Computed values

RPBE on rescaled rev-vdW-DF2 geometries run on subsurface interstitial H under the Sc-terminated ScSi(010) surface, axes c < a < b, the most weakly bound atom of an adsorbed layer of 10.3 H atoms/nm² (6 per cell), with the others left on the surface, most stable site up to 2.15 Å deep (remark: the same calculation in rev-vdW-DF2 missed its lab check on pure metals) finished: E_rel with respect to H_ads = 0.59 eV